Q: What does r2SCAN+rVV10 give for a dilute Cu dopant in Bi<sub>3</sub>Se<sub>4</sub> (bismuth selenide) [R-3m] (remark: it replaces Se; with a chemical potential of -0.73 eV for the replaced atom)?
A: The E<sub>sol</sub> relative to the pure solute element is -0.80 eV.

Q: What does DFT-r2SCAN give for a dilute P dopant in La<sub>3</sub>In<sub>4</sub>Ge (lanthanum indium germanide) [I4/mcm] (remark: it replaces Ge; with a chemical potential of -0.89 eV for the replaced atom)?
A: The E<sub>sol</sub> relative to the pure solute element is -2.34 eV.

Task: estimate the DFT-r2SCAN result for a dilute Al dopant in Ba<sub>2</sub>IrO<sub>4</sub> (barium iridium oxide) [I4/mmm] (remark: it replaces Ir; with a chemical potential of -0.37 eV for the replaced atom).
Answer: E<sub>sol</sub> relative to the pure solute element -6.74 eV

Task: estimate the DFT-r2SCAN result for a dilute Sc dopant in Ti<sub>3</sub>ZnN (titanium zinc nitride) [Pm-3m] (remark: it replaces Ti; with a chemical potential of -0.17 eV for the replaced atom).
Answer: E<sub>sol</sub> relative to the pure solute element -0.15 eV

Task: estimate the DFT-r2SCAN result for a dilute Zr dopant in antiperovskite Ti<sub>3</sub>InN (remark: it replaces Ti; with a chemical potential of -0.16 eV for the replaced atom).
Answer: E<sub>sol</sub> relative to the pure solute element -0.06 eV

Task: estimate the DFT-r2SCAN result for dilute Mg<sub>Sc</sub> in cubic ScB<sub>12</sub> (remark: with a chemical potential of -2.95 eV for the replaced atom).
Answer: E<sub>sol</sub> relative to the pure solute element -0.02 eV

Task: estimate the DFT-r2SCAN result for a dilute Ru dopant in kagome FeSn [P6/mmm] (remark: it replaces Fe; with a chemical potential of 0.0 eV for the replaced atom).
Answer: E<sub>sol</sub> relative to the pure solute element -0.39 eV

Q: What does DFT-r2SCAN give for a dilute Cu dopant in Ta<sub>4</sub>C<sub>3</sub>N [Pm-3m] (remark: it replaces Ta; with a chemical potential of -1.38 eV for the replaced atom)?
A: The E<sub>sol</sub> relative to the pure solute element is 1.36 eV.

Q: What does DFT-r2SCAN give for a dilute Mn solute in NiCu3 [Pm-3m] (remark: it replaces Cu; with a chemical potential of 0.0 eV for the replaced atom)?
A: The E<sub>sol</sub> relative to the pure solute element is -0.49 eV.

Q: What does DFT-r2SCAN give for a dilute Fe dopant in L12 Ni<sub>3</sub>Pt [Pm-3m] (remark: it replaces Ni; with a chemical potential of -0.05 eV for the replaced atom)?
A: The E<sub>sol</sub> relative to the pure solute element is -0.65 eV.

Q: What does DFT-r2SCAN give for a dilute Co solute in W2N [P63/mmc] (remark: it replaces W; with a chemical potential of 0.0 eV for the replaced atom)?
A: The E<sub>sol</sub> relative to the pure solute element is 0.46 eV.

Task: estimate the DFT-r2SCAN result for a dilute Ba dopant in B2 MnNi (remark: it replaces Mn; with a chemical potential of -0.47 eV for the replaced atom).
Answer: E<sub>sol</sub> relative to the pure solute element 4.51 eV